Computed values

HfTi4N5(110) slab in I4/mmm, 6.4 Å thin film
functional: AM05
remark: doubtful: it includes the strain energy of another functional's geometry
surface energy per unit area: 1.51 J/m²

LaC8 in P6/mmm, (10-11) surface, 12.7 Å film
functional: DFT-LDA
remark: doubtful: it includes the strain energy of another functional's geometry
surface energy per unit area: 1.77 J/m²

Cu2HgGeSTe3(010) slab in Cm, 12.7 Å thin film
functional: r2SCAN meta-GGA
surface energy per unit area: 0.42 J/m²

Cs2CdGeTe4(100) slab in I-42m, 18.0 Å thin film
functional: DFT-LDA
remark: doubtful: it includes the strain energy of another functional's geometry
surface energy per unit area: 0.23 J/m²

half-Heusler TiRhSb in F-43m, (110) surface, 6.4 Å film
functional: DFT-LDA
remark: doubtful: it includes the strain energy of another functional's geometry
surface energy per unit area: 1.91 J/m²

Hf2FePtSb2(110) slab in I-42d, 6.6 Å thin film
functional: LDA+U
remark: doubtful: it includes the strain energy of another functional's geometry
surface energy per unit area: 1.70 J/m²

TiPd2In(10-10) slab in P63/mmc, 11.4 Å thin film
functional: PET-MAD-S 1.6 (machine-learned potential)
surface energy per unit area: 1.71 J/m²

HfWS4(100) slab in P21, 5.6 Å thin film
functional: r2SCAN meta-GGA
remark: doubtful: it includes the strain energy of another functional's geometry
surface energy per unit area: 0.04 J/m²

Mg2Ga in R32, (10-10) surface, 7.7 Å film
functional: MACE-MPA-0 (machine-learned potential)
surface energy per unit area: 0.63 J/m²

Ga3AlP3As(100) slab in Pmm2, 9.7 Å thin film
functional: WC
remark: doubtful: it includes the strain energy of another functional's geometry
surface energy per unit area: 0.90 J/m²

Sc3ZnAl3Ge2 in P-62m, (10-10) surface, 11.7 Å film
functional: DFT (PBEsol)
surface energy per unit area: 1.31 J/m²

Ca9In4(101) slab in I4/m, 9.8 Å thin film
functional: HSE06 hybrid DFT
remark: doubtful: it includes the strain energy of another functional's geometry
surface energy per unit area: 0.59 J/m²